Computed values

hybrid DFT (HSE06) run on β-N4Si3, C-O pair (C_Si–O_N), charge 0, spin 1/2, on the N site with 3 Si at a mean 1.73 Å, about Cs symmetry, nucleus: Si with 4 N at 1.72 to 1.76 Å, 2.72 Å from the atom with the most spin, mean of 2 alike (remark: the isotropic part lacks core polarization) finished: ²⁹Si HFC A_xx (principal value of smallest magnitude) = -31.3 MHz, intermediate-magnitude principal value of the ²⁹Si hyperfine tensor = -31.7 MHz, ²⁹Si principal hyperfine coupling constant of largest magnitude = -37.4 MHz
hybrid DFT (HSE06) run on diamond cubic Si in Fd-3m, Pt on Si's site, charge +1, spin 1/2, about C3v symmetry, nucleus: Si with 3 Si at 2.35 to 2.38 Å and 1 Pt at 2.36 Å, 3.93 Å from the atom with the most spin, mean of 3 alike (remark: rough, as it's sensitive to the k-mesh; the isotropic part lacks core polarization) finished: ²⁹Si HFC A_xx (principal value of smallest magnitude) = -0.11 MHz, intermediate-magnitude principal value of the ²⁹Si hyperfine tensor = 1.28 MHz, ²⁹Si principal hyperfine coupling constant of largest magnitude = -12.4 MHz
hybrid DFT (HSE06) run on quartz (O2Si) in P3221, #154, B-Ge pair (B_Si–Ge_Si), charge +1, spin 1, about C1 symmetry, nucleus: Si with 4 O at 1.59 to 1.69 Å, 1.69 Å from the atom with the most spin (remark: HSE06, which gave the structure, may spread the hole too far; the isotropic part lacks core polarization) finished: ²⁹Si HFC A_xx (principal value of smallest magnitude) = 10.0 MHz, intermediate-magnitude principal value of the ²⁹Si hyperfine tensor = 11.0 MHz, ²⁹Si principal hyperfine coupling constant of largest magnitude = 11.5 MHz
hybrid DFT (HSE06) run on 4H-CSi in P63mc, #186, O-vacancy pair (O_C–V_Si), 4H polytype, charge +1, spin 3/2, on the hexagonal site of C and the quasi-cubic site of Si, about Cs symmetry, nucleus: Si with 4 C at 1.83 to 1.89 Å, 1.83 Å from the atom with the most spin, mean of 2 alike (remark: a state with opposed spins is lower; not HSE06's ground state; the isotropic part lacks core polarization) finished: ²⁹Si HFC A_xx (principal value of smallest magnitude) = 11.0 MHz, intermediate-magnitude principal value of the ²⁹Si hyperfine tensor = 11.1 MHz, ²⁹Si principal hyperfine coupling constant of largest magnitude = 11.7 MHz
hybrid DFT (HSE06) run on Si2N2O in Cmc21, Sb on Si's site, charge 0, spin 1/2, about C1 symmetry, nucleus: Si with 1 O at 1.64 Å and 3 N at 1.71 to 1.73 Å, 3.09 Å from the atom with the most spin (remark: the isotropic part lacks core polarization) finished: ²⁹Si HFC A_xx (principal value of smallest magnitude) = 8.26 MHz, intermediate-magnitude principal value of the ²⁹Si hyperfine tensor = 10.8 MHz, ²⁹Si principal hyperfine coupling constant of largest magnitude = 11.2 MHz